| Formula | Symmetry | Case | Method | Result |
|---|---|---|---|---|
| ScAl7N8 | Cm | P on N's site, an ordered alloy, on the 2a site with 4 Al neighbours at a mean 1.94 Å | DD-RSH-CAM | distance from the P atom to its nearest neighbour, Al (charge 0) 2.24 Å; displacement of the P atom from the lattice site (charge 0) 0.03 Å |
| sapphire (aluminium oxide) | - | substitutional P on the O site (P_O) | DD-RSH-CAM | distance from the P atom to its nearest neighbour, Al (charge -1) 2.09 Å; displacement of the P atom from the lattice site (charge -1) 0.13 Å |